Computed values

At the r2SCAN+rVV10 level, the lithium barium arsenide LiBaAs [P-6m2] shows a V/N of 26.8 Å³ per atom.
At the vdW-DF-cx level, TlAcI [P-3m1] shows a V/N of 38.9 Å³ per atom.
According to r2SCAN+rVV10, Ba2LaRh3Si3 [Pmmn] has a V/N of 25.9 Å³ per atom.
According to r2SCAN+rVV10, Th$_{2}$Ge$_{2}$As [I4/mmm] has a V/N of 24.7 Å³ per atom.